DFT-LDA predicts that ordered Zn0.5Cd0.25Hg0.25Se [P-42m] has a mixing enthalpy with respect to P-43m Zn3CdSe4 and P-43m CdHg3Se4 of 6.557 meV atom⁻¹.